NiBaSi₃ (I4mm, tetragonal) was studied in r2SCAN, where its formation energy equals -0.36 eV per atom.